DFT results

r2SCAN+D4 run on Bi2AlTe2Br5 [#2] finished: mass fraction released as Br in the first step = 14.5 %
r2SCAN+D4 run on Sc2AlTe2Br5 [#12] finished: mass fraction released as Br in the first step = 5.2 %